DFT results

| crystal | symmetry | theory | nearest neighbours (Ta–S) [Å] | nearest neighbours (In–S) [Å] |
|---|---|---|---|---|
| InTa4S8 | P6_3/mmc, no. 194 | DFT-r2SCAN | 2.45 | 3.13 |